Sc6CuAuIn4 (I4/mmm), +1.5% biaxial strain in the (001) plane | MACE-MPA-0 (machine-learned potential) | lowest Γ-point phonon frequency excluding acoustic modes (imaginary reported as negative) -30.20 cm^-1
In3Ga2AlP6 (C222, #21) | DFT (PBEsol) | atomic volume 22.7 Å^3/atom
Na2SrPbCl6 (R3, #146) | r2SCAN meta-GGA | lowest Γ-point phonon frequency excluding acoustic modes (imaginary reported as negative) 62.52 cm^-1 | mean clamped-ion dielectric constant 2.853 | orientationally averaged refractive index in the long-wavelength limit 1.689 | double refraction (n_e − n_o) -0.013
ZnInGaHfN4 (Pm, #6) | HSE06 hybrid DFT | Debye characteristic temperature from elastic data 403.9 K
Zr3Si3N8 (R-3m, #166) | HISS+SOC | calculated E_g (direct) 3.235 eV
Hg2Mg3ZnS4Se2 (Pm, #6) | MACE-MPA-0+D3(BJ) (machine-learned potential) | heat of formation -0.90 eV atom⁻¹
ScCd3AlO6 (R3m, #160), at 12 GPa | HSE06 hybrid DFT | calculated E_g (direct) 2.184 eV
Y4FeRuNi2 (I4/mmm, #139), -0.75% biaxial strain in the (110) plane | DFT (PBEsol) (remark: without LO-TO splitting) | highest optical phonon frequency at Γ 222 cm^-1